Simulation summary

polar orthorhombic (Pca21) HfO2 with Ti on 12.5% of the cation sites, stress-free, one quasi-random Hf28Ti4O64 cell; HSE06 (remark: not checked against measurements); calculated band gap (counting any defect levels) 4.70 eV
solid Hf(C4H9Se)2(C5H5)2 (C4H9Se has SMILES CC(C)(C)[Se-]), molecular crystal, space group P41212, 4 formula units per primitive cell, hypothetical packing copied from the Zr analogue; PBE0-D4//rev-vdW-DF2 (remark: the same calculation in rev-vdW-DF2 missed its lab check on differences between like compounds; melting and decomposition are ignored; this method overstates metal-organics' vapor pressures, on average over tenfold); log10 of the vapor pressure in Pa (25 °C) -3.2; log10 of the vapor pressure in Pa (150 °C) 2.8; log10 of the vapor pressure in Pa (200 °C) 4.3; log10 of the vapor pressure in Pa (250 °C) 5.6; sublimation temperature at a vapor pressure of 1 Torr 403 K
Rb + Re system (two neutral atoms in free space), different orbitals for different spins, lowest state found; scalar-relativistic r2SCAN; expectation value of S² (1.4 Å apart) 2.01; expectation value of S² (1.5 Å apart) 2.01; expectation value of S² (1.6 Å apart) 1.01; expectation value of S² (1.8 Å apart) 1.01; expectation value of S² (2 Å apart) 2.19; expectation value of S² (2.2 Å apart) 6.07
amorphous Ga-Zn oxide (Ga:Zn = 5:1), O atom (bonded to 3 Ga and 1 Zn at 1.88 to 2.16 Å), defect-free, quenched sample 1; r2SCAN with semicore states (remark: such values missed their lab check; a learned potential made the glass); quadrupole coupling C_Q of ¹⁷O 2.81 MHz
adsorbate-free Ir(111), surface Ir atom (bonded to H and 9 Ir, and to Si of the adsorbate; 0.2 Å above the adsorbate-free surface's top heavy atom) beside reacted SiHMe3 (split into C3H9Si (on Ir) and H (on Ir)), surface coverage 0.98 nm⁻²; r2SCAN ΔSCF on r2SCAN+rVV10 geometries (remark: its lab check passed, but had no case like this; other products may be lower); core-level Ir 4f7/2 binding energy (from the Fermi level, calibrated to one measured line) 60.42 eV; core-level Ir 4f7/2 binding-energy shift (relative to the substrate's own line) -0.39 eV; initial-state part of the Ir 4f7/2 shift (relative to the substrate's own line) -0.57 eV; final-state (screening) part of the Ir 4f7/2 shift (relative to the substrate's own line) 0.18 eV
first transition state in the aqueous cleavage of the Hf-N bond of Hf(OH)3-NHHf(OH)3 (a cluster model of the oxidised surface of a nitride of Hf) by HF2⁻, 3 further explicit waters, etchant at 1 mol/L, a path on which the metal first binds the new group; at this point: Hf-F forms; ωB97M-V/SMD//B3LYP-D4; Hf-N Wiberg bond order (bond to the leaving group) 0.51; intrinsic atomic orbital charge on the central Hf 1.79 e; intrinsic atomic orbital charge on the leaving N -0.99 e; Hf-F Wiberg bond order (forming bond) 0.08
C (Fd-3m), interstitial Co, charge -1, no free-carrier scattering, 1e20 defects/cm³; r2SCAN + T-matrix and Boltzmann transport (remark: this method missed its lab check on dopants that give free carriers); lattice thermal conductivity at 300 K (with only the defect's force-constant change, as if it had no mass) 500 W/(m K)
wurtzite Al0.67Sc0.33N with P on 4.17% of the anion sites, stress-free, one quasi-random Al32Sc16P2N46 cell; r2SCAN+rVV10; volume per cation site 23.66 Å³; c/a ratio 1.538; mean internal parameter u 0.3935
a-Si3N4 with 4.3 NH2/nm² and 4.3 NH/nm², reaction NH2* + EtSH → SEt* + NH3 (EtSH = ethanethiol), A = 1.16 nm² per cell; ωB97M-V//r2SCAN+rVV10 (remark: not checked against measurements; its edge-sharing tetrahedra may be unusually reactive; one patch of a glass that a learned potential made; the slab has a lower form); reaction energy (from the separated reactants to the adsorbed products) -0.70 eV; reaction energy (from the separated reactants to the separated products) -0.18 eV; desorption energy of the gaseous product 0.52 eV
the reaction CH3O* → HCHO* + H* on Mo/N-terminated β-Mo2N(001); RPBE//rev-vdW-DF2; activation barrier from the adsorbed reactant 0.92 eV
reaction of Al(CH3CH(CH2)CH3)2* with TiCl4* to form Al(CH3CH(CH2)CH3)2Cl* and TiCl3* on Al-terminated Al3Ti(110); rev-vdW-DF2 (remark: this method puts whole depositions too far uphill); reaction energy (each species adsorbed separately) 0.31 eV
monoclinic HfO2, Sn_Hf-Vac_O pair, charge +1, spin 1/2, on the O site with 3 Hf at a mean 2.08 Å, about C1 symmetry, nucleus: O with 3 Hf at 2.14 to 2.21 Å and 1 Sn at 2.18 Å, 2.18 Å from the atom with the most spin; HSE06 (remark: this charge is never the stable one); net p spin on the atom (in its PAW sphere) 0.069 electrons